First-principles data

Q: What does DFT (r2SCAN) give for F at the Σ5 symmetric tilt grain boundary with [001] tilt axis and (310) GB plane in bcc W (ground-state solute position, one solute per 0.79 nm² of boundary)?
A: The d_min(F-W) at the F solute is 2.11 Å, the Bader charge of the F solute is -0.83 e and the fluorine solute atomic volume from Voronoi analysis is 12.8 Å^3.

Task: estimate the HSE06 on r²SCAN geometries result for a Ga atom (bonded to 5 O; 3.59 Å from the defect) at interstitial H (charge +1; as a hydroxyl; nearest metals Ga at 2.3 Å, Ga at 2.6 Å, Ga at 2.6 Å, Ga at 2.7 Å and Ga at 2.9 Å) in a-InGaO (In:Ga = 1:5) (remark: such values missed their lab check; a learned potential made the glass).
Answer: quadrupole interaction constant C_Q of the ⁷¹Ga nucleus 18.1 MHz

Q: What does r²SCAN+rVV10 give for a surface Ru atom (bonded to O and 9 Ru, and to C of the adsorbate; 1.0 Å below the adsorbate-free surface's top heavy atom; one of 2 alike) beside the adsorbed product of the step ZnEt2 → ZnEt* + Et* on Ru(0001)-p(2×2)-O (θ = 1/4, hcp sites) (adsorbate coverage of 0.99 per nm²) (remark: the product may have lower forms)?
A: The Ru–O bond length is 2.03 Å, the shortest Ru-Ru bond distance is 2.54 Å, the longest Ru–Ru bond length is 2.87 Å and the distance from surface Ru to the bonded C atom of the adsorbate is 2.18 Å.

Task: estimate the DFT (LDA) result for Pca2₁ Hf0.5Zr0.5O2 with Ga on 3.12% and Ta on 3.12% of the cation sites (zero external stress, single Hf15Zr15GaTaO64 SQS cell, concerted ferroelectric switching by O migration across the cation layers via Pbcm) (remark: not checked against measurements).
Answer: polarization reversal barrier 143.3 meV per formula unit, E_reversed − E_initial (dopants fixed in place) -0.5 meV per formula unit and switched charge density along c divided by two (P_s) 68.9 μC/cm2

Q: What does DFT (r2SCAN) give for Ni substituting for Co at the Σ11 (113)[1-10] symmetric tilt grain boundary in fluorite CoSi2 (substituting on the most open Co site, one solute atom per 0.94 nm²) (remark: not checked against measurements)?
A: The bulk-to-segregation-site energy difference for the solute, substitutional in bulk CoSi2 as reference (negative = exothermic segregation) is 0.31 eV.

Q: What does PBEsol ΔSCF on r²SCAN+rVV10 geometries give for a Cl atom (bonded to Mo; accepting 2 H bonds from O; one of 4 alike) of intact adsorbed MoOCl4 on amorphous Al2O3 with 7.2 OH per nm² (coverage 0.90 per nm²) (remark: not checked against measurements; one small patch, and a learned potential made the glass; the surface is metastable, as it has a lower form; less sure, as electrons probably drifted into a level that the hole pulls down)?
A: The Cl 2p3/2 core-electron binding energy shift (ΔCEBE) relative to Cl bound to Mo in an isolated MoOCl4 molecule is -1.69 eV.

Q: What does transition-state theory on r²SCAN+rVV10 give for the reaction Mo(CO)6 → MoC6O6(NH2)* (in which the surface's Si-N bond parts, with what it took from the surface in brackets) at a full inhibitor layer of CF3COOH (bound by CF3COOH + NH2* → C2O2F3* + NH3; 3.4 per nm²), less one molecule per cell, on amorphous Si3N4 with surface densities of 4.3 NH2 and 4.3 NH per nm² (1.16 nm² periodic slab, gas held at 10 Pa) (remark: not checked against measurements; its edge-sharing tetrahedra may be unusually reactive; one patch of a glass that a learned potential made; the slab has a lower form; with estimated vibrations)?
A: The log10 of the forward prefactor in s⁻¹ at 250 °C, with the adsorbed state as the initial state is 12.2 and the log10(k/s⁻¹) from the adsorbed state at 250 °C is -7.9.

Task: estimate the transition-state theory on ωB97M-V//r²SCAN+rVV10 result for the reaction Cl* + H* → HCl(g) (recombinative desorption) with one atom from each of two neighbouring top atoms that aren't dimerised (SiH-Cl and SiH-H) on otherwise H-terminated Si(001)-2×1 with +3.0% in-plane strain (surface supercell of 2.51 nm²) (remark: r2SCAN+rVV10 missed its lab check on barriers; a lower path may exist).
Answer: log10 of the rate constant in s⁻¹ at 400 °C -4.8, log10 of the rate constant in s⁻¹ at 600 °C -0.8, log10 of the rate constant in s⁻¹ at 800 °C 1.8 and log10 of the rate constant in s⁻¹ at 1000 °C 3.6

Q: What does PBE0-D3(BJ) give for the gas-phase reaction [Mo(OH)5]2 → 2 Mo(OH)5 (remark: not checked against measurements; a ground state's spin is unsure)?
A: The reaction enthalpy for dissociation at 298 K is 64.4 kJ/mol and the reaction entropy ΔS_r (298 K, 1 bar) is 219 J/(mol K).

Q: What does DFT (r2SCAN) give for a Br-on-O substitution in cubic In2O3 (charge +1, atom: In with 5 O at 2.06 to 2.22 Å and 1 Br at 2.57 Å, 2.6 Å from the defect)?
A: The net Bader charge on In in the ground state is 1.87 e and the defect-induced change in the Bader charge on indium is -0.07 e.

Task: estimate the rev-vdW-DF2//r²SCAN+rVV10 result for the reaction Hf(NMe2)2* + F* + Ga(NMe2)3(g) → Hf(NMe2)3* + GaF(NMe2)2(g) at a top Hf atom (originally bonded to 5 F and 1 O) on a-HfO2 surface, F surface density 6.7 nm⁻² (cell area 1.19 nm²) (remark: not checked against measurements; one patch of a glass that a learned potential made; the surface is metastable, as it has a lower form).
Answer: ligand-uptake reaction energy 0.60 eV

Q: What does LAK on r²SCAN geometries give for an O atom (bonded to 3 In; to 4 In without the defect; 2.74 Å from the defect) at an O vacancy holding two H (charge 0; as two H on metals; the missing O was bonded to 4 In; nearest metals In at 2.1 Å, In at 2.1 Å, In at 2.3 Å, In at 2.5 Å and In at 3.5 Å) in a-InZnO (In:Zn = 1:1) (remark: such values missed their lab check; a learned potential made the glass; includes a lasting rearrangement of the glass)?
A: The ¹⁷O quadrupole coupling constant (C_Q) is 4.53 MHz.